DFT results

Q: What does HSE06-D3(BJ)//r2SCAN+rVV10 give for the reaction O-H* + SiH2I2 → O-SiH2I* + HI on amorphous SiO2 with 4.1 OH/nm² (simulation cell cross-section 1.45 nm²) (remark: not checked against measurements; one patch of a glass that a learned potential made; the slab has a lower form)?
A: The energy of the adsorbed products relative to the separated reactants is -0.74 eV, the ΔE_rxn (separated reactants → separated products) is -0.44 eV and the E_des of the gaseous product is 0.30 eV.

Task: estimate the optB88-vdW//rev-vdW-DF2 result for the reaction CH3N(CH)CHCN(CH3)CH3* → CH3N(CH)CHCN(CH2)CH3* + H* on Co(0001) (remark: not checked against measurements).
Answer: reaction energy relative to isolated adsorbed species, without coadsorbate interactions 0.03 eV

Task: estimate the optB88-vdW//rev-vdW-DF2 result for the surface reaction SiCl2(a) → SiCl(a) + Cl(a) on the Si termination of hexagonal MoSi2(10-11) (remark: not checked against measurements).
Answer: reaction energy relative to isolated adsorbed species, without coadsorbate interactions -0.36 eV

Task: estimate the optB88-vdW//r2SCAN+rVV10 result for the reaction [C6H5N]H* + Ru(EtCp)2 → [C6H5N]Ru(EtCp)* + EtCpH (Ru(EtCp)2 = bis(ethylcyclopentadienyl)ruthenium) at a full inhibitor layer of aniline (bound by aniline + OH* → C6H6N* + H2O; 2.7 per nm²) on amorphous TiO2 with 4.1 OH per nm² (1.46 nm² cell) (remark: not checked against measurements; one patch of a glass that a learned potential made).
Answer: energy of the adsorbed products relative to the separated reactants 0.05 eV

Task: estimate the optB88-vdW//r2SCAN+rVV10 result for the reaction Hf(NMe2)4 → C8H23HfN4* + H* (by C-H scission; Hf(NMe2)4 = tetrakis(dimethylamido)hafnium) at a full inhibitor layer of ethanethiol (bound by EtSH → C2H5S* + ½ H2; 6.1 per nm²) on W (110), bare (simulation cell cross-section 1.48 nm²) (remark: not checked against measurements; other bonds change too; the inhibitors move aside, over an unknown barrier).
Answer: energy of the adsorbed products relative to the separated reactants 1.49 eV

Q: What does rev-vdW-DF2//r2SCAN+rVV10 give for the reaction MoO2Cl2 → MoO2Cl* + Cl* at a full inhibitor layer of bis(dimethylamino)dimethylsilane (bound by SiMe2(NMe2)2 → SiC6H17N2* + ½ H2; 1.9 per nm²), less one molecule per cell, on Ru (0001), bare (simulation cell cross-section 1.57 nm²) (remark: not checked against measurements)?
A: The energy of the adsorbed products relative to the separated reactants is -3.74 eV.

Task: estimate the rev-vdW-DF2 result for the reaction Ti(CH3CH(CH2)CH3)CpCl2* + H* → TiCpCl2* + CH3CH(CH3)CH3* on Al-terminated γ-TiAl(110) (remark: this method puts whole depositions too far uphill).
Answer: reaction energy relative to isolated adsorbed species, without coadsorbate interactions -0.86 eV

Q: What does rev-vdW-DF2 give for the bond scission of adsorbed SiClCH3 that gives CH3* and SiCl* on the Si-terminated (111) surface of CoSi2 (remark: not checked against measurements)?
A: The reaction energy relative to isolated adsorbed species, without coadsorbate interactions is 0.16 eV.